Calculated properties

Crystal  Space group  System  Functional  Remark  Result
SnGe$_{2}$SiO$_{8}$  Imm2  -  GGA-PBEsol  -  a-axis lattice constant 6.253 Å; cell parameter along the b axis 6.371 Å; c-axis length 5.852 Å
Al5PAs4  R3m  -  GGA-PBE  without LO-TO splitting  highest-frequency Γ mode without LO–TO splitting 427 cm-1
In$_{3}$SbBi$_{2}$  Pmm2  -  LDA  doubtful  density of states N(E) averaged over approximately E$_{F}$ ± 0.4 eV 0.289 states/eV per atom
Ga7AlSb2PAs5  Pm  -  r²SCAN  doubtful: it includes the strain energy of another functional's geometry  ΔH$_{f}$ -0.40 eV atom⁻¹
ferroelectric lithium niobate  R3c  Sn substituting for Nb (SnNb), 1/8 substitution  GGA-PBE  -  maximum site-projected spin moment 0.152 Bohr magnetons
Ta$_{3}$SbO$_{10}$  Pm  W substituting for Ta (WTa) (site 3 of 3), 1/6 substitution  r2SCAN0  doubtful  total magnetic moment per cell 0.000 Bohr magnetons; maximum site-projected spin moment 0.000 Bohr magnetons
TaNb$_{2}$C$_{3}$  Immm  -  GGA-PBE  -  ΔH$_{f}$ -0.63 eV atom⁻¹
InSbTe3  C2/m  sheet, 2 layers  r2SCAN+D3(BJ)  -  electron work function 5.03 eV
TiMo$_{2}$PtS$_{8}$  P3m1  -  GGA-PBE  doubtful  density of states N(E) averaged over approximately E$_{F}$ ± 0.4 eV 0.320 states/eV per atom
AlTaO$_{4}$ (aluminum tantalate)  P2/c  (001) surface plane, thickness t = 4.9 Å  HSE06@PBE  -  computed min. direct gap 4.581 eV
LaMnAs  P4/nmm  (100) surface plane, thickness t = 10.0 Å  SevenNet-0 (machine-learned potential)  -  surface energy γ 0.83 J/m2
Mo4Se7S  R3m  -  PBE+D3(BJ)  -  V/N 19.3 Å³ per atom
HfTiGeSi3  C2  -  GGA-PBEsol  -  V/N 15.3 Å³ per atom
Ga$_{3}$Al$_{3}$N$_{5}$P  P3m1  neutral antisite P on the N sublattice (PN) (site 1 of 5), 36 atoms/cell  GGA-PBEsol  -  density of states N(E) averaged over approximately E$_{F}$ ± 0.4 eV 0.105 states/eV per atom
PdNiGeSi  P2$_{1}$  (001) surface plane, thickness t = 5.6 Å  GGA-PBEsol  -  density of states N(E) averaged over approximately E$_{F}$ ± 0.2 eV 0.495 states/eV per atom
LiCu$_{3}$  I4/mmm  neutral Cu vacancy defect (VCu) (site 2 of 2), 32 atoms/cell  r²SCAN  -  average outward relaxation of the first-neighbor shell around the defect -0.007 Å; maximum displacement of a host atom from its unrelaxed position 0.136 Å